Q: What does hybrid DFT (HSE06) give for Ca2AuO2Br [R-3m]?
A: The enthalpy of formation is -2.11 eV per atom.

Q: What does r2SCAN+rVV10 give for PtBrCl [Pmn21]?
A: The enthalpy of formation is -0.38 eV per atom.

Q: What does DFT (r2SCAN) give for Li3CuF6 [P2_1/c]?
A: The enthalpy of formation is -2.58 eV per atom.

Q: What does DFT (PBE) give for orthorhombic BaF2 [Pnma]?
A: The enthalpy of formation is -3.85 eV per atom.
Experimentally, BaF2 (Fm-3m) has a formation enthalpy of -1207.1 kJ/mol (298 K).

Q: What does DFT (r2SCAN) give for NaBa2OsO6 [Fm-3m]?
A: The enthalpy of formation is -2.21 eV per atom.

Q: What does hybrid DFT (HSE06) give for glaserite K3Na(SO4)2?
A: The enthalpy of formation is -1.93 eV per atom.

Q: What does DFT (r2SCAN) give for Ni8VS8 [Fm-3m]?
A: The enthalpy of formation is -0.58 eV per atom.

Task: estimate the DFT (r2SCAN) result for Ce3Mo2N6 [I4/mmm].
Answer: enthalpy of formation -1.27 eV per atom

Task: estimate the r2SCAN+U result for Mn7Fe2O10 [P2].
Answer: enthalpy of formation -1.84 eV per atom

Q: What does r2SCAN+D4 give for CdI2-type HfSe2?
A: The enthalpy of formation is -1.55 eV per atom.

Task: estimate the hybrid DFT (HSE06) result for Al4TiO8 [C2/m].
Answer: enthalpy of formation -3.15 eV per atom

Q: What does hybrid DFT (HSE06) give for Li4NCl [R-3m]?
A: The enthalpy of formation is -0.92 eV per atom.

Task: estimate the hybrid DFT (HSE06) result for monoclinic NaNiO2.
Answer: enthalpy of formation -1.35 eV per atom

Q: What does DFT (r2SCAN) give for GdRuPb [P-62m]?
A: The enthalpy of formation is -0.30 eV per atom.

Task: estimate the r2SCAN+rVV10 result for K3NaPd2As4 [Pmmn].
Answer: enthalpy of formation -0.60 eV per atom

Task: estimate the hybrid DFT (HSE06) result for TlLu6Sc5O18 [Pm].
Answer: enthalpy of formation -3.38 eV per atom

Task: estimate the DFT (r2SCAN) result for Cs2FeH5 [Cm].
Answer: enthalpy of formation -0.13 eV per atom

Q: What does r2SCAN+rVV10 give for BiGeTaO6 [Cc]?
A: The enthalpy of formation is -2.23 eV per atom.

Task: estimate the DFT (r2SCAN) result for Lu5Tl3 [P6_3/mcm].
Answer: enthalpy of formation -0.36 eV per atom

Q: What does r2SCAN+U give for K2NiF4-type K2MnF4?
A: The enthalpy of formation is -3.01 eV per atom.

Task: estimate the DFT (r2SCAN) result for Li3Al2CrO6 [C2/m].
Answer: enthalpy of formation -2.78 eV per atom

Task: estimate the hybrid DFT (HSE06) result for CsNa2AuS2 [Pnnm].
Answer: enthalpy of formation -1.03 eV per atom

Task: estimate the DFT (r2SCAN) result for TlMnRhSe3 [R3m].
Answer: enthalpy of formation -0.61 eV per atom

Task: estimate the DFT (r2SCAN) result for Nb2Rh6B [R-3m].
Answer: enthalpy of formation -0.53 eV per atom